Calculated properties

With r2SCAN+rVV10, we obtain for C10H26Cl2N6NiO8 in P-1 a dNN(H–O) of 0.97 Å, a dNN(N–H) of 1.01 Å, a dNN(H–C) of 1.08 Å, a dNN(C–O) of 1.25 Å, a dNN(N–C) of 1.33 Å and a dNN(Ni–O) of 2.03 Å.

Calculations on K4CuAuSb2 in C2/m with r2SCAN+rVV10 yield a dNN(Cu–Sb) of 2.50 Å, a dNN(Au–Sb) of 2.66 Å and a dNN(K–Sb) of 3.53 Å.

With r2SCAN+U, we obtain for KMn6(P3O10)(P2O7)2 in P21/m a dNN(P–O) of 1.50 Å, a dNN(Mn–O) of 2.10 Å and a dNN(K–O) of 2.73 Å.

With r²SCAN, we obtain for Zr5Ga2Sn in I4/mcm a Ga–Ga nearest-neighbor distance of 2.69 Å, a dNN(Zr–Ga) of 2.81 Å and a dNN(Zr–Sn) of 3.03 Å.

With r²SCAN, we obtain for ScFe2GeC in Cmcm a dNN(Fe–C) of 1.78 Å, a dNN(Fe–Ge) of 2.37 Å and a dNN(Sc–C) of 2.47 Å.

With r2SCAN+rVV10, we obtain for AuSb3 in Cmmm a dNN(Au–Sb) of 2.81 Å.

With r2SCAN+U, we obtain for Cs2AgPu3O12 in R-3m a dNN(Pu–O) of 1.81 Å, a dNN(Ag–O) of 2.37 Å and a dNN(Cs–O) of 3.27 Å.

Calculations on La6IrPd5 in Immm with r²SCAN yield a dNN(La–Ir) of 3.08 Å and a dNN(La–Pd) of 3.09 Å.